Calculated properties

Rb3Tl7Bi4 intermetallic in C2/m, No. 12 by Meep, on r2SCAN+rVV10 → wire-grid polarizer extinction ratio at 248 nm 15.2 dB, wire-grid transmission for the passed polarisation at 248 nm 42 %
YPd2Si in Pnma by Meep, on r2SCAN → wire-grid polarizer extinction ratio at 248 nm 26.3 dB, wire-grid transmission for the passed polarisation at 248 nm 44 %
lanthanum iridium oxide (La2IrO6) in P21/c, No. 14 by Meep, on r2SCAN with the gap of HSE06 → wire-grid polarizer extinction ratio at 248 nm 3.5 dB, wire-grid transmission for the passed polarisation at 248 nm 78 %
B20 cobalt monosilicide by Meep, on r2SCAN → wire-grid polarizer extinction ratio at 248 nm 44.7 dB, wire-grid transmission for the passed polarisation at 248 nm 35 %
La3Al2Sn2 intermetallic in Immm, No. 71 by Meep, on r2SCAN+rVV10 → wire-grid polarizer extinction ratio at 248 nm 28.4 dB, wire-grid transmission for the passed polarisation at 248 nm 46 %
iron aluminum titanium oxide (FeAlTiO5) in Cmc21, No. 36 by Meep, on r2SCAN+U with the gap of HSE06 → wire-grid polarizer extinction ratio at 248 nm 15.5 dB
tetragonal spinel Rh2CuO4 by Meep, on r2SCAN → wire-grid polarizer extinction ratio at 248 nm 10.8 dB, wire-grid transmission for the passed polarisation at 248 nm 59 %
Ti3PO2 in P-3m1, No. 164 by Meep, on r2SCAN → wire-grid polarizer extinction ratio at 248 nm 20.1 dB, wire-grid transmission for the passed polarisation at 248 nm 46 %
calcium rhodium boride (CaRh2B2) in Fddd, No. 70 by Meep, on r2SCAN → wire-grid polarizer extinction ratio at 248 nm 21.4 dB, wire-grid transmission for the passed polarisation at 248 nm 43 %
barium iridium oxide (Ba2Ir3O8) in C2/m, No. 12, gap: own, wavelength: 248, period: 100, width: 30, height: 150 by Meep, on r2SCAN → wire-grid polarizer extinction ratio at 248 nm 12.3 dB, wire-grid transmission for the passed polarisation at 248 nm 65 %
MnFeAl4 intermetallic in P4/mmm, No. 123 by Meep, on r2SCAN → wire-grid polarizer extinction ratio at 248 nm 32.9 dB, wire-grid transmission for the passed polarisation at 248 nm 49 %
Fe3Pt4Ga intermetallic in Pmmm, No. 47 by Meep, on r2SCAN → wire-grid polarizer extinction ratio at 248 nm 24.2 dB, wire-grid transmission for the passed polarisation at 248 nm 45 %
bismuth ruthenium oxide (BiRuO4) in P21/c, No. 14 by Meep, on r2SCAN with the gap of HSE06 → wire-grid polarizer extinction ratio at 248 nm 23.3 dB, wire-grid transmission for the passed polarisation at 248 nm 49 %
ullmannite-type PdSbS by Meep, on r2SCAN → wire-grid polarizer extinction ratio at 248 nm 23.6 dB, wire-grid transmission for the passed polarisation at 248 nm 44 %
nickel arsenate (Ni3(AsO4)2) in Cmce, No. 64 by Meep, on r2SCAN+U with the gap of HSE06 → wire-grid polarizer extinction ratio at 248 nm 1.3 dB, wire-grid transmission for the passed polarisation at 248 nm 96 %
iron copper germanide (Fe2CuGe2) in Pnma, No. 62, gap: HSE06, wavelength: 248, period: 100, width: 30, height: 150 by Meep, on r2SCAN → wire-grid polarizer extinction ratio at 248 nm 29.3 dB, wire-grid transmission for the passed polarisation at 248 nm 46 %
SrPd3Ga2 intermetallic in P6/mmm, No. 191 by Meep, on r2SCAN → wire-grid polarizer extinction ratio at 248 nm 19.4 dB, wire-grid transmission for the passed polarisation at 248 nm 42 %
copper chromium tin sulfide (CuCrSnS4) in Imma, No. 74 by Meep, on r2SCAN with the gap of HSE06 → wire-grid polarizer extinction ratio at 248 nm 40.9 dB, wire-grid transmission for the passed polarisation at 248 nm 43 %
bismuth telluride (Bi16Te3) in R-3m, No. 166 by Meep, on r2SCAN+rVV10 → wire-grid polarizer extinction ratio at 248 nm 10.7 dB, wire-grid transmission for the passed polarisation at 248 nm 36 %
Bi4SeS2 in R-3m, No. 166 by Meep, on r2SCAN+D4 → wire-grid polarizer extinction ratio at 248 nm 21.6 dB, wire-grid transmission for the passed polarisation at 248 nm 53 %
rhombohedral BiFeO3 in R3c by Meep, on r2SCAN with the gap of HSE06 → wire-grid polarizer extinction ratio at 248 nm 25.5 dB, wire-grid transmission for the passed polarisation at 248 nm 42 %
perovskite calcium manganite in Pnma, No. 62, gap: HSE06, wavelength: 248, period: 100, width: 30, height: 150 by Meep, on r2SCAN with the gap of HSE06 → wire-grid polarizer extinction ratio at 248 nm 37.1 dB, wire-grid transmission for the passed polarisation at 248 nm 43 %
LaNiCd intermetallic in Cmcm, No. 63 by Meep, on r2SCAN → wire-grid polarizer extinction ratio at 248 nm 17.6 dB, wire-grid transmission for the passed polarisation at 248 nm 45 %
gadolinium molybdenum oxide (Gd2Mo4O15) in P-1, No. 2 by Meep, on r2SCAN with the gap of HSE06 → wire-grid polarizer extinction ratio at 248 nm 8.2 dB, wire-grid transmission for the passed polarisation at 248 nm 75 %
As8Te3 in R-3m by Meep, on r2SCAN+D4 → wire-grid polarizer extinction ratio at 248 nm 21.5 dB, wire-grid transmission for the passed polarisation at 248 nm 49 %
KBiO3 in I4/mcm by Meep, on r2SCAN → wire-grid polarizer extinction ratio at 248 nm 19.2 dB, wire-grid transmission for the passed polarisation at 248 nm 51 %
Fe5Al8 intermetallic in I-43m, No. 217 by Meep, on r2SCAN → wire-grid polarizer extinction ratio at 248 nm 33.7 dB, wire-grid transmission for the passed polarisation at 248 nm 48 %
manganese vanadium oxide (MnVO4) in Cmcm, No. 63 by Meep, on r2SCAN with the gap of HSE06 → wire-grid polarizer extinction ratio at 248 nm 9.6 dB, wire-grid transmission for the passed polarisation at 248 nm 71 %
1T-titanium disulfide in P-3m1, No. 164 by Meep, on r2SCAN → wire-grid polarizer extinction ratio at 248 nm 32.4 dB, wire-grid transmission for the passed polarisation at 248 nm 46 %
potassium mercury antimonide (KHgSb) in P63/mmc, No. 194 by Meep, on r2SCAN+rVV10 → wire-grid polarizer extinction ratio at 248 nm 14.4 dB, wire-grid transmission for the passed polarisation at 248 nm 39 %
Ga4HgSb4Te in R3m, No. 160 by Meep, on r2SCAN with the gap of HSE06 → wire-grid polarizer extinction ratio at 248 nm 29.5 dB, wire-grid transmission for the passed polarisation at 248 nm 50 %
scandium zinc nitride (Sc2ZnN) in Cmcm, No. 63 by Meep, on r2SCAN → wire-grid polarizer extinction ratio at 248 nm 34.0 dB, wire-grid transmission for the passed polarisation at 248 nm 44 %